| Formula | System | Method | Remark | ΔE_diss(0 K) [eV] |
|---|---|---|---|---|
| the gas-phase dissociation RhS2 → RhS + S | - | r2SCAN-D4//ωB97X-D3(BJ) | not checked against measurements; a ground state's spin is unsure; a species has a lower, rearranged form | 3.77 |
| the gas-phase dissociation ZrCl(NH2)2 → ZrCl(NH2) + NH2 | - | B2GP-PLYP-D3(BJ)//ωB97X-D3(BJ) | not checked against measurements; a ground state's spin is unsure | 4.59 |
| vapor-phase elimination of atomic H from AsHBr2 to give AsBr2 | - | r2SCAN-D4//ωB97X-D3(BJ) | not checked against measurements | 2.64 |
| gas-phase dissociation NMe2Pr → nPr + NMe2 | parent molecule: N,N-dimethylpropylamine | B2GP-PLYP-D3(BJ)//ωB97X-D3(BJ) | not checked against measurements | 3.20 |
| gas-phase dissociation GaMe(O2CH) → GaMe + O2CH | - | PBE0-D3(BJ)//ωB97X-D3(BJ) | not checked against measurements | 3.09 |
| gas-phase dissociation Si(O)Me2 → SiMe2 + O | - | r2SCAN-D4//ωB97X-D3(BJ) | not checked against measurements | 6.75 |
| MoF5(NH2)(g) dissociating to MoF5(g) and NH2(g) | - | B2GP-PLYP-D3(BJ)//ωB97X-D3(BJ) | not checked against measurements | 2.33 |
| the gas-phase dissociation PdMe → Pd + CH3 | - | B2GP-PLYP-D3(BJ)//ωB97X-D3(BJ) | not checked against measurements | 1.79 |
| the gas-phase dissociation Sn(SiMe3)Cl3 → Sn(SiMe3)Cl2 + Cl | - | PBE0-D3(BJ)//ωB97X-D3(BJ) | not checked against measurements | 3.67 |
| gas-phase dissociation Ga(EtCp) → Ga + EtCp | - | B2GP-PLYP-D3(BJ)//ωB97X-D3(BJ) | not checked against measurements | 3.67 |
| gas-phase dissociation FeCp(CO) → FeCp + CO | - | PBE0-D3(BJ)//ωB97X-D3(BJ) | not checked against measurements; a ground state's spin is unsure | 1.81 |
| vapor-phase elimination of atomic H from SbHF to give SbF | - | PBE0-D3(BJ)//ωB97X-D3(BJ) | not checked against measurements | 2.49 |